{"formula": "Ge/In0.3125Al0.6875P heterostructure on a (110) Ge substrate", "xc": "HSE06+SOC", "remark": "this method failed a lab check: barrier for electrons", "conduction band step from Ge to In0.3125Al0.6875P [eV]": 0.0309}
{"formula": "film of F-43m ZnTe(110) on Imma Zn2SnO4(010) [spinel (110)]", "xc": "r²SCAN+rVV10", "work of interfacial separation [J/m²]": 1.16, "shortest distance across the interface [Å]": 1.97, "interfacial dipole energy [eV]": 0.559}
{"formula": "film of R-3c Al2O3(0001) on Fm-3m Mg2Sn(111)", "xc": "r²SCAN+rVV10", "work of interfacial separation [J/m²]": 2.12, "shortest distance across the interface [Å]": 2.22, "interfacial dipole energy [eV]": -0.668}
{"formula": "F-43m ZnSe(100)/Fd-3m ZnAl2O4(100) heterointerface, coincidence cell 2", "xc": "r²SCAN+rVV10 with HSE06 band edges", "valence band step from ZnAl2O4 to ZnSe [eV]": 2.92, "conduction band step from ZnAl2O4 to ZnSe [eV]": -0.776}
{"formula": "Fm-3m BaO(100)/I-43m Ca4Al6O13(100) heterointerface", "xc": "r²SCAN+rVV10 with HSE06 band edges", "valence band step from Ca4Al6O13 to BaO [eV]": 1.69, "conduction band step from Ca4Al6O13 to BaO [eV]": -0.684}
{"formula": "film of Cmcm Zr3AlN(001) on P63mc GaN(11-20)", "xc": "r²SCAN+rVV10", "shortest distance across the interface [Å]": 2.12, "interfacial dipole energy [eV]": -0.602}
{"formula": "Fm-3m LiF(100) covered by Fm-3m Ac(100)", "xc": "r²SCAN+rVV10 with HSE06 band edges", "remark": "this method failed a lab check: a barrier's change between two metals on one substrate", "barrier height ΦBn [eV]": 3.91, "barrier height ΦBp [eV]": 7.94}
{"formula": "Fm-3m Cu(111) on Pa-3 PdAs2(111)", "xc": "r²SCAN+rVV10", "work of interfacial separation [J/m²]": 2.36, "shortest distance across the interface [Å]": 2.40, "contact potential difference Φ(Cu) − Φ(PdAs2) [eV]": 0.499}